We ran RPBE//r²SCAN+rVV10 on the ligand transfer Cl* + BBr3 → Br* + BClBr2, which hands Br to a top Hf atom (originally bonded to 4 O and 3 Cl) on surface-chlorinated monoclinic HfO2(-111) (Cl coverage: 9.2 atoms/nm²) (lateral cell area of 1.31 nm²) (remark: not checked against measurements; a far lower form of the product probably exists; includes the strain of a crowded layer) and found that its net reaction energy including product desorption, relative to the separated reactants is 0.01 eV, its reaction energy from the separated reactants to the adsorbed products, before desorption is 0.21 eV and its energy of the desorbed gaseous product relative to its adsorbed state is -0.19 eV. We ran r²SCAN+rVV10 on O3 adsorbate on OH/NH-terminated β-Si3N4(0001) (6.0 OH nm⁻², 6.0 NH nm⁻²) (intact molecule, surface coverage 0.67 nm^-2) (remark: the gap nearly closes, so it's sensitive to the cell and method; the surface is metastable, as it has a lower form) and found that its surface deformation energy is 0.02 eV, its adsorbate deformation energy is 0.00 eV, its interaction energy (E_int) of the distorted fragments, adsorbate and surface is -0.41 eV, its nonlocal correlation contribution to the adsorption energy (dispersion) is -0.16 eV, its adsorption ΔZPE is 0.03 eV and its highest-frequency harmonic mode of the adsorbate is 1200 cm⁻¹. We ran r²SCAN+rVV10 on antipolar o-Hf0.5Zr0.5O2 (Pbca) with Si substituted at 6.25% of the cation sites (on a (001) polar-phase template at +2% epitaxial strain, in its own energetically favored orientation, one Hf15Zr15Si2O64 quasirandom configuration) and found that its mean Bader charge on Si atoms is 3.27 e, its mean Bader charge on Hf atoms is 2.73 e, its mean Bader charge on Zr atoms is 2.69 e and its mean Bader charge on O atoms is -1.37 e. When ruthenium aluminide (RuAl) (Pm-3m, #221) (0.2 at% Ru above stoichiometry) is calculated with RPBE + dilute-defect thermodynamics (remark: the same calculation in r2SCAN missed its lab check on diffusion in compounds; a lower path may exist; uses lower magnetic states in which it wasn't relaxed), the Q_eff for diffusion via divacancies at 300 °C, E_f + Em is 5.59 eV and the effective activation energy for diffusion via the Al interstitial at 300 °C (formation + migration) is 5.93 eV.